First-principles data

With r²SCAN, we obtain for monoclinic Cs2Rb2Ge4Nb2O15 (No. 5) a calculated electronic band gap of 3.4 eV.
With r²SCAN, we obtain for the trigonal GaSiAsO6 (11-22) surface (No. 149) a surface energy γ of 1.4 J/m2.
With r²SCAN, we obtain for the triclinic RuInSi2P5 (100) surface (No. 1) (remark: may be polar) a surface energy γ of 1.1 J/m2.
With PBEsol, we obtain for the tetragonal MoGeSb (111) surface (No. 129) a vacuum work function of 4.5 eV.
With r²SCAN, we obtain for hexagonal MgRh2Ga (No. 194) a shear modulus μ of 48 GPa and a tensile modulus of 130 GPa.
Calculations on trigonal Ca2YAu2O4Cl (No. 164) with r²SCAN yield a ρ_calc of 6.16 g/cm3 and an atomization energy per atom of 5.16 eV per atom.
Calculations on a sodium substitutional on strontium in monoclinic Sr2Bi2O2S3 (No. 12) with a hydrogen-like model (on r2SCAN's band mass) (remark: a hydrogen-like estimate) yield a min(ET − EV, EC − ET) for the deepest defect level of 0.01 eV and an acceptor ionisation energy (EA − EV) of 0.01 eV.
With r²SCAN, we obtain for the (331) surface of AgAuZn2 (Fm-3m) a surface energy γ of 1.0 J/m2.
With r²SCAN, we obtain for tetragonal NaSr11B4N12 (No. 123) a calculated electronic band gap of 0.0 eV.
With r²SCAN, we obtain for α-AgGaO2 (R-3m) a shear modulus μ of 49 GPa and a tensile modulus of 133 GPa.
Calculations on cubic Ba2IrTaO6 (No. 225) with HSE06 yield a calculated min. direct gap of 3.30 eV and a ρ_calc of 9.32 g/cm3.
With r²SCAN, we obtain for tetragonal Si(CN2)2 (silicon dicarbodiimide) (No. 98) a mean atomic volume of 39 Å³ per atom.
With an optimally tuned hybrid (PBE-based, with a spin-orbit correction), we obtain for monoclinic Ag4TeO5 (No. 15) a calculated difference between the minimum direct gap and the fundamental gap with the optimally tuned hybrid functional of 0.00 eV.
With r²SCAN, we obtain for tetragonal ZrGeO4 (zirconium germanate) (No. 88) a self-trapped hole (STH) binding energy of 0.47 eV and a self-trapped hole (STH) level above Ev of 1.49 eV.
Calculations on tetragonal Ti2Co (No. 139) with r²SCAN yield a highest magnetic moment on any atom of 1.27 μ_B, a Js of 0.15 T, an abs(P(EF)) of 5 % and a magnetic energy difference ΔE = E_other − EFM (lowest-energy other order) of 25 meV per magnetic atom.
Calculations on triclinic BeB2O4 (No. 1) with r²SCAN yield a shear modulus μ of 173 GPa and a tensile modulus of 420 GPa.